WMoNiB2 (Imm2)
functional: r²SCAN
shortest B–B distance: 1.85 Å
Ni–B nearest-neighbor distance: 2.08 Å
Mo–B nearest-neighbor distance: 2.32 Å
W–B nearest-neighbor distance: 2.32 Å